First-principles data

Crystal	Space group	System	Theory	Remark	G0W0 ionization potential of the most stable surface [eV]	Depth of the G0W0 quasiparticle conduction band edge below the vacuum level [eV]
Ba2Sr2O(O2)3	Pmma	(010)-oriented surface	band alignment in G0W0 (on r2SCAN's bands)	from the mean of two faces 1.0 eV apart; about 0.8 eV more on a face of like energy; a learned potential puts a cut that couldn't be used 0.12 J/m² lower; the crystal distorts in a learned potential	5.16	-0.44
RaBa(O2)2	Pnma	(301) surface	band alignment in G0W0 (on r2SCAN's bands)	about 0.5 eV more on a face of like energy	5.60	0.21
Cs2TeF6	Fm-3m	(111) surface	band alignment in G0W0 (on r2SCAN's bands)	-	7.36	-0.11
ordered ZnTe0.75Se0.25	P-43m	(110)-oriented surface	band alignment in G0W0 (on r2SCAN's bands)	-	6.35	3.97